Calculated properties

Crystal  Space group  System  Method  Result
LaIrGe3  I4mm  (100) surface  r²SCAN  work function 4.11 eV
FeCo6  C2/m  dilute Nb impurity  r²SCAN  heat of solution of Nb 0.63 eV; heat of solution of Nb at saturation 0.88 eV; change of volume by one atom of Nb 6.6 Å³
YMn6Sn6  P6/mmm  -  r²SCAN  volume 19.7 Å³ per atom
LaZnC  C2/m  -  r²SCAN  bulk modulus 65 GPa
BaCuTe2  P4/nmm  -  r²SCANh  density 6.10 g/cm³; energy above competing phases 31 meV/atom
Zr6Sn2O  P4/mnc  -  r²SCAN  density 7.36 g/cm³; energy above competing phases 120 meV/atom; cohesive energy 5.76 eV/atom; states at Fermi level 0.54 per eV per atom
TiSn7O16  Immm  non-spin-polarized  r²SCANh  calculated band gap 3.34 eV
KGaTe2  Fdd2  -  r²SCAN+rVV10  density 4.25 g/cm³; cohesive energy 3.02 eV/atom